Relaxed structures from a DFT study of SiH3SiH2 adsorbed on Co/Si-terminated CoSi(100) precovered with 1.9 (Cp) per nm²

They can include metastable forms and reference structures, such as a clean host or a free molecule. Learned potentials proposed many of the starting structures, and made any amorphous part.

A slab (C15Co64H20Si66), relaxed in rev-vdW-DF2 with the first 64 atoms held:
165
Lattice="12.4992 0 0 0 12.4992 0 0 0 25" pbc="T T F"
Co 0 2.219 6
Co 6.25 2.219 6
Co 3.125 5.344 6
Co 9.374 5.344 6
Co 0 8.469 6
Co 6.25 8.469 6
Co 3.125 11.594 6
Co 9.374 11.594 6
Si 0.983 0 6.055
Si 7.232 0 6.055
Si 4.107 3.125 6.055
Si 10.357 3.125 6.055
Si 0.983 6.25 6.055
Si 7.232 6.25 6.055
Si 4.107 9.374 6.055
Si 10.357 9.374 6.055
Si 4.687 0.58 6.874
Si 10.937 0.58 6.874
Co 2.468 1.562 6.929
Co 8.718 1.562 6.929
Si 1.562 3.704 6.874
Si 7.812 3.704 6.874
Co 5.593 4.687 6.929
Co 11.842 4.687 6.929
Si 4.687 6.829 6.874
Si 10.937 6.829 6.874
Co 2.468 7.812 6.929
Co 8.718 7.812 6.929
Si 1.562 9.954 6.874
Si 7.812 9.954 6.874
Co 5.593 10.937 6.929
Co 11.842 10.937 6.929
Co 4.687 2.468 8.21
Co 10.937 2.468 8.21
Co 1.562 5.593 8.21
Co 7.812 5.593 8.21
Co 4.687 8.718 8.21
Co 10.937 8.718 8.21
Co 1.562 11.842 8.21
Co 7.812 11.842 8.21
Si 0.58 1.562 8.264
Si 6.829 1.562 8.264
Si 3.704 4.687 8.264
Si 9.954 4.687 8.264
Si 0.58 7.812 8.264
Si 6.829 7.812 8.264
Si 3.704 10.937 8.264
Si 9.954 10.937 8.264
Co 5.344 0 9.139
Co 11.594 0 9.139
Si 3.125 0.983 9.084
Si 9.374 0.983 9.084
Co 2.219 3.125 9.139
Co 8.469 3.125 9.139
Si 0 4.107 9.084
Si 6.25 4.107 9.084
Co 5.344 6.25 9.139
Co 11.594 6.25 9.139
Si 3.125 7.232 9.084
Si 9.374 7.232 9.084
Co 2.219 9.374 9.139
Co 8.469 9.374 9.139
Si 0 10.357 9.084
Si 6.25 10.357 9.084
Co 0.01 2.212 10.416
Co 6.263 2.215 10.422
Co 3.137 5.355 10.418
Co 9.381 5.352 10.436
Co 0.024 8.477 10.423
Co 6.255 8.476 10.416
Co 3.143 11.592 10.418
Co 9.393 11.594 10.411
Si 0.985 0.005 10.478
Si 7.232 0.003 10.482
Si 4.102 3.117 10.488
Si 10.354 3.112 10.494
Si 7.234 6.249 10.501
Si 0.993 6.257 10.496
Si 4.105 9.369 10.497
Si 10.366 9.378 10.487
Si 4.693 0.543 11.338
Si 10.944 0.552 11.338
Co 2.463 1.531 11.318
Co 8.72 1.52 11.319
Si 1.562 3.7 11.281
Si 7.819 3.698 11.285
Co 5.595 4.672 11.317
Co 11.858 4.656 11.298
Si 4.695 6.805 11.321
Si 10.963 6.815 11.298
Si 1.596 9.937 11.312
Si 7.835 9.947 11.292
Co 5.595 10.932 11.339
Co 11.848 10.941 11.325
Co 2.491 7.791 11.373
Co 8.73 7.806 11.358
Co 4.681 2.422 12.572
Co 10.946 2.435 12.591
Co 1.621 5.606 12.597
Co 4.694 8.7 12.609
Co 11.002 8.729 12.595
Co 7.86 11.825 12.577
Co 1.608 11.86 12.576
Co 7.899 5.613 12.669
Si 6.814 7.845 12.731
Si 0.627 7.79 12.826
Si 3.703 10.916 12.825
Si 9.971 10.915 12.835
Si 0.58 1.52 12.866
Si 6.831 1.485 12.854
Si 10.019 4.633 12.868
Si 3.752 4.67 12.883
Co 2.19 3.101 13.346
Co 8.419 3.093 13.356
Si 6.289 3.947 13.392
Si 0.084 4.041 13.439
Co 11.616 6.185 13.402
Si 0.115 10.286 13.414
Si 6.33 10.273 13.44
Co 5.457 6.146 13.49
Si 9.523 7.15 13.47
Co 2.216 9.315 13.547
Co 8.475 9.277 13.534
Si 9.393 0.945 13.572
Si 3.139 0.957 13.573
Si 3.237 7.099 13.65
Co 5.383 12.335 13.572
Co 11.639 12.341 13.559
Si 7.266 6.091 14.875
H 8.746 9.821 14.945
H 5.504 6.255 15.05
C 10.673 12.198 15.432
C 2.89 8.711 15.479
C 4.406 12.244 15.454
C 9.568 0.712 15.557
C 3.331 0.785 15.568
C 2.784 7.213 15.58
Si 8.008 8.29 15.557
H 3.837 9.221 15.649
H 10.492 11.139 15.628
C 5.652 0.389 15.67
C 11.898 0.38 15.662
C 1.6 9.261 15.689
H 4.204 11.195 15.661
H 7.517 5.042 15.933
H 0.341 12.387 15.899
H 6.575 12.362 15.912
H 8.616 0.403 16
H 2.373 0.515 16.026
C 5.383 1.769 16.038
C 10.234 1.928 16.048
C 4.034 1.992 16.027
C 1.383 6.977 15.965
C 0.7 8.156 16.02
H 1.422 10.296 15.983
C 11.588 1.744 16.057
H 0.957 5.986 16.121
H 3.561 6.677 16.138
H 3.543 2.949 16.212
H 9.715 2.867 16.248
H 12.133 8.268 16.226
H 6.149 2.51 16.268
H 12.333 2.502 16.3
H 6.832 8.905 16.283
H 9.078 8.124 16.602

A slab (C15Co64H20Si66), relaxed in rev-vdW-DF2 with the first 64 atoms held:
165
Lattice="12.4992 0 0 0 12.4992 0 0 0 25" pbc="T T F"
Co 0 2.219 6
Co 6.25 2.219 6
Co 3.125 5.344 6
Co 9.374 5.344 6
Co 0 8.469 6
Co 6.25 8.469 6
Co 3.125 11.594 6
Co 9.374 11.594 6
Si 0.983 0 6.055
Si 7.232 0 6.055
Si 4.107 3.125 6.055
Si 10.357 3.125 6.055
Si 0.983 6.25 6.055
Si 7.232 6.25 6.055
Si 4.107 9.374 6.055
Si 10.357 9.374 6.055
Si 4.687 0.58 6.874
Si 10.937 0.58 6.874
Co 2.468 1.562 6.929
Co 8.718 1.562 6.929
Si 1.562 3.704 6.874
Si 7.812 3.704 6.874
Co 5.593 4.687 6.929
Co 11.842 4.687 6.929
Si 4.687 6.829 6.874
Si 10.937 6.829 6.874
Co 2.468 7.812 6.929
Co 8.718 7.812 6.929
Si 1.562 9.954 6.874
Si 7.812 9.954 6.874
Co 5.593 10.937 6.929
Co 11.842 10.937 6.929
Co 4.687 2.468 8.21
Co 10.937 2.468 8.21
Co 1.562 5.593 8.21
Co 7.812 5.593 8.21
Co 4.687 8.718 8.21
Co 10.937 8.718 8.21
Co 1.562 11.842 8.21
Co 7.812 11.842 8.21
Si 0.58 1.562 8.264
Si 6.829 1.562 8.264
Si 3.704 4.687 8.264
Si 9.954 4.687 8.264
Si 0.58 7.812 8.264
Si 6.829 7.812 8.264
Si 3.704 10.937 8.264
Si 9.954 10.937 8.264
Co 5.344 0 9.139
Co 11.594 0 9.139
Si 3.125 0.983 9.084
Si 9.374 0.983 9.084
Co 2.219 3.125 9.139
Co 8.469 3.125 9.139
Si 0 4.107 9.084
Si 6.25 4.107 9.084
Co 5.344 6.25 9.139
Co 11.594 6.25 9.139
Si 3.125 7.232 9.084
Si 9.374 7.232 9.084
Co 2.219 9.374 9.139
Co 8.469 9.374 9.139
Si 0 10.357 9.084
Si 6.25 10.357 9.084
Co 0.014 2.21 10.415
Co 6.259 2.216 10.422
Co 3.136 5.348 10.416
Co 9.378 5.35 10.437
Co 0.021 8.483 10.422
Co 6.265 8.479 10.416
Co 3.135 11.591 10.419
Co 9.401 11.596 10.413
Si 7.235 0.006 10.478
Si 4.1 3.115 10.494
Si 10.356 3.114 10.489
Si 0.99 6.247 10.487
Si 7.238 6.245 10.502
Si 4.109 9.386 10.474
Si 10.37 9.387 10.489
Si 0.977 12.486 10.505
Si 4.686 0.542 11.339
Si 10.952 0.551 11.337
Co 2.461 1.517 11.329
Co 8.717 1.526 11.316
Si 1.563 3.696 11.287
Si 7.814 3.705 11.287
Co 5.595 4.679 11.322
Co 11.86 4.659 11.299
Si 4.71 6.812 11.296
Si 10.959 6.811 11.296
Co 2.492 7.795 11.32
Si 1.58 9.925 11.343
Si 7.845 9.951 11.292
Co 5.598 10.937 11.331
Co 8.726 7.809 11.358
Co 11.857 10.923 11.37
Co 4.673 2.42 12.58
Co 10.949 2.453 12.578
Co 1.629 5.626 12.604
Co 4.734 8.733 12.573
Co 10.987 8.716 12.577
Co 1.589 11.803 12.613
Co 7.867 11.831 12.572
Co 7.886 5.624 12.691
Si 6.827 7.841 12.733
Si 6.827 1.49 12.841
Si 0.604 7.817 12.789
Si 3.704 10.905 12.835
Si 9.979 10.912 12.843
Si 0.586 1.514 12.867
Si 10.014 4.642 12.867
Si 3.752 4.651 12.886
Co 2.185 3.096 13.353
Co 8.414 3.099 13.353
Si 6.28 3.956 13.4
Si 0.086 4.053 13.444
Co 11.616 6.192 13.408
Si 3.262 7.143 13.432
Si 6.344 10.283 13.431
Si 9.406 0.953 13.547
Co 5.41 6.166 13.513
Si 9.518 7.153 13.471
Co 2.288 9.217 13.547
Co 8.478 9.281 13.545
Co 11.617 12.389 13.529
Si 3.133 0.931 13.588
Co 5.394 12.335 13.561
Si 0.075 10.251 13.674
Si 7.227 6.106 14.896
H 8.754 9.823 14.954
H 5.457 6.291 15.079
C 10.648 12.3 15.419
C 9.545 0.811 15.547
C 1.751 9.725 15.47
C 4.465 12.226 15.455
C 11.875 0.49 15.627
C 3.373 0.751 15.583
Si 7.98 8.303 15.564
C 2.209 8.38 15.621
C 0.247 9.722 15.606
H 10.457 11.246 15.623
C 5.702 0.393 15.653
H 4.303 11.169 15.668
H 2.333 10.601 15.751
H 0.328 0.014 15.854
C 1.041 7.555 15.932
C 12.416 8.33 15.94
H 6.635 12.38 15.88
H 8.594 0.505 15.992
C 5.416 1.768 16.031
C 11.563 1.856 16.012
C 4.064 1.968 16.038
C 10.208 2.036 16.013
H 7.468 5.063 15.96
H 3.22 8.13 15.95
H 2.428 0.471 16.063
H 1.076 6.479 16.107
H 11.401 7.977 16.125
H 12.308 2.615 16.246
H 3.561 2.917 16.23
H 9.686 2.972 16.217
H 6.173 2.52 16.254
H 6.813 8.938 16.284
H 12.301 10.487 16.255
H 9.04 8.129 16.619
